{"formula": "ordered In1.5Ga0.5O3", "sg": "R3, rhombohedral", "xc": "PBE", "atomic volume [A^3/atom]": 13}
{"formula": "ordered Mg0.5Zn0.5GeO3", "sg": "R3, rhombohedral", "case": "neutral zinc on the germanium site (Zn_Ge) (site 2 of 2), supercell of 40 atoms", "xc": "LDA", "total spin magnetic moment of the cell [μ_B]": 2, "max. atomic spin moment ms [μ_B]": 0.202}
{"formula": "In3Ga2P2As3", "sg": "R3m", "case": "(11-20) surface, 6.2 Å film", "xc": "r²SCAN+D4", "remark": "doubtful: it includes the strain energy of another functional's geometry", "surface energy σ [J m⁻²]": 0.8}
{"formula": "ordered Sr0.6Ca0.4O", "sg": "C2/m, monoclinic", "xc": "SevenNet-0+D3(BJ) (machine-learned potential)", "atomic volume [A^3/atom]": 16}